Simulation summary

With r²SCAN, we obtain for Zn substituting for Al at the Σ5 (310)[001] symmetric tilt grain boundary in θ-CuAl2 (one solute atom per 0.91 nm²) (remark: not checked against measurements) a minimum segregation energy over all sites, relative to a substitutional site in bulk CuAl$_2$ (negative if bound) of -0.23 eV.